Simulation summary

According to r2SCAN meta-GGA, a Si dangling bond (backed by three N) with added Cl near the interface of Si3N4 on the polar faces of Al0.25Ga0.75N (5.1 Å into the amorphous Si3N4 from interface 2, the N face, (000-1), of Al0.25Ga0.75N against Si3N4) (remark: one site in one model; the site was built around H, so may be tight; a lower structure may be missing; not checked against measurements) has a defect passivation energy with a reservoir of Cl2 molecules and a mid-gap Fermi level in Al0.25Ga0.75N (negative for an exothermic reaction) of -2.43 eV and a ΔE_pass for HCl → 1/2 H2 passivation (exothermic < 0), EF at midgap of Al0.25Ga0.75N of -1.46 eV.